First-principles data

1. BaCu6Si2 (space group Cmcm), (010) surface plane: DFT-r2SCAN work function 3.1 eV
2. CsMgAs (space group P4/nmm): HSE06+D3 volume 29 Å³/atom
3. Hf2W3Al (space group P63/mmc), (0001) surface: DFT-r2SCAN work function 3.9 eV
4. titanium diantimonide (TiSb2) (space group I4/mcm), (112) surface plane: r2SCAN+rVV10 surface energy 1.1 J/m2
5. MgHf3N (space group Cmcm): DFT-r2SCAN bulk modulus 123 GPa
6. Cu5O5N (space group P-1): r2SCAN+U+rVV10 bulk modulus 62 GPa
7. CaAl2Si2As2 (space group R-3m): HSE06+D3 volume 21 Å³/atom
8. MgZn3O4 (space group Cmcm): DFT-r2SCAN bulk modulus 132 GPa
9. BaCaSi (space group P63mc): r2SCAN+rVV10 shear modulus 20 GPa, Young's modulus 49 GPa
10. Si2OSe3 (space group P-4n2): DFT-r2SCAN energy of formation -1.1 eV/atom
11. Cs2NbI4F2 (space group I4/mmm): r2SCAN+rVV10 energy of formation -1.9 eV/atom
12. SnGeSi8 (space group I-4): r2SCAN+rVV10 energy of formation 0.0 eV/atom
13. La2AgPO2 (space group P63/mmc): DFT-r2SCAN net moment 0.0 μB/atom
14. Ca2C3 (space group I-43d): DFT-r2SCAN density 2.55 g/cm³, energy above competing phases 146 meV/atom, cohesive energy 5.54 eV/atom, states at Fermi level 0.28 per eV per atom
15. CdAl (space group P4/nmm): r2SCAN+rVV10 elongation of the equilibrium shape 1, flatness of the equilibrium shape 1.07, mean surface energy of the equilibrium shape 0.73 J/m², formation energy of a 5 nm particle 0.176 eV per atom, sphericity of the equilibrium shape 0.91, share of the equilibrium shape on {0001} 8 %
16. AgBi2TaO4(TeO3)2 (space group P-1), (110) surface, slab: large: the study of adsorption in HSE06+D4 (starting from r2SCAN's structures) adsorption energy of CO by HSE06+D4 -0.50 eV